Simulation summary

[rev-vdW-DF2] H6SeSBr2 in R3m, #160, +1% biaxial strain in the (0001) plane, other dimensions held: E_strained − E_unstrained = 0.330 meV/atom, average in-plane stress (σxx + σyy)/2 (tensile > 0) = 0.503 GPa